Calculated properties

Crystal, Space group, Case, experimental value, Functional, Formation energy [eV per atom]
Hf3Se2S, "P4/mmm, no. 123", -, -, r2SCAN, -0.96
LaPt2Ge, "P6_3/mmc, no. 194", -, -, r2SCAN, -0.97
Hg2GeSe4, "Fd-3m, no. 227", -, -, r2SCAN+rVV10, -0.07
Na3MoN3, "C2/m, no. 12", -, -, r2SCAN, -0.48
V2CS2, "P-3m1, no. 164", -, -, r2SCAN, -0.86
NiGa2Sb3, "R3m, no. 160", -, -, r2SCAN+rVV10, 0.02
Sc2GaO4, "C2/m, no. 12", -, -, r2SCAN, -3.13
HfZr3Pd, "I4mm, no. 107", -, -, r2SCAN, -0.27
BiOsO4, "P-1, no. 2", -, -, HSE06, -0.94
CuRuO5, C2/c, -, -, r2SCAN+rVV10, -0.59
Ti4B2N, "Pmn2_1, no. 31", -, -, r2SCAN, -1.12
InSbO3, "R-3, no. 148", -, -, r2SCAN+rVV10, -1.62
CoMo6Te6, "C2/m, no. 12", -, -, r2SCAN+rVV10, -0.20
HgBeSe2, "P3, no. 143", -, -, r2SCAN+rVV10, -0.54
AlTi3N5, "P-1, no. 2", -, -, r2SCAN, -1.59
HgTeS3, "Cc, no. 9", -, -, r2SCAN, -0.01
Ca4SnO5, "P2_1/c, no. 14", -, -, r2SCAN, -2.81
CuNiF6, "P-1, no. 2", -, -, r2SCAN+U, -1.74
SrRu2O4, "I4_1md, no. 109", no spin, -, r2SCAN, -1.58
WBi, "P-3m1, no. 164", -, -, r2SCAN+rVV10, 0.06
platinum digermanide (PtGe2), "Pnnm, no. 58", -, -, r2SCAN, -0.32
CrS, C2/c, -, "formation enthalpy = -155.6 kJ/mol (monoclinic, 298 K)", HSE06, -1.03
Mg3ZnO4, "Cm, no. 8", -, -, r2SCAN, -2.56
Ca2LaYMg2Ta2O12, "P1, no. 1", -, -, r2SCAN, -3.41
MnZrF8, "C2, no. 5", -, -, r2SCAN+U, -3.18
Ag2HfO3, "P2_12_12_1, no. 19", -, -, r2SCAN, -1.94
YBiO, "R-3m, no. 166", -, -, r2SCAN+rVV10, -2.30
RbBaHgSb, "P4/nmm, no. 129", -, -, r2SCAN, -0.80
Ag22Cd14Zn8S9, "P-4m2, no. 115", -, -, r2SCAN+rVV10, -0.33
Ni2CuSi2, "Cmcm, no. 63", -, -, r2SCAN, -0.30
MnAuF3, "I4/mmm, no. 139", -, -, r2SCAN+U, -1.92
Hf2SBr2, "P6_3/mmc, no. 194", -, -, r2SCAN+D4, -1.50